First-principles data

a ferroelectric Pca2_1 Hf0.5Zr0.5O2(001) film sandwiched between W(110) electrodes under short-circuit conditions (8 cation planes thick, ordered alloy, bcc W strained to fit the film, abrupt single-domain model, polarization counted from cubic fluorite, with Sr in place of all the outermost cations and 1 O removed for each outermost cation at its top interface, polarized toward the top interface, at the interface that the polarization points toward) was studied in r2SCAN+rVV10 (remark: not checked against measurements; the film became distorted at an interface; the film reconstructed here), where its out-of-plane separation Δz between the film's outermost cations and the electrode's terminating plane equals 3.26 angstrom, its out-of-plane buckling of the electrode's atomic layer adjacent to the film equals 0.06 angstrom and its Q_Bader/A of the electrode's nearer half equals -2.91 e/nm².